When a slab model of the antipolar orthorhombic Pbca Hf₀.₅Zr₀.₅O₂ (210) surface (free-standing, 8 cation layers) (indexed on a 10.0 × 5.2 × 5.1 Å cell, Hf and Zr in alternate planes, with 3 H2O taken up on each face per 73 Å² cell) is calculated with r2SCAN+rVV10 (remark: this method missed its lab check), the surface energy (mean of both faces, relative to the crystal and free H2O at 0 K) is 0.66 J/m² and the energy change from the bare film (per H2O taken up, negative if favorable) is -1.998 eV.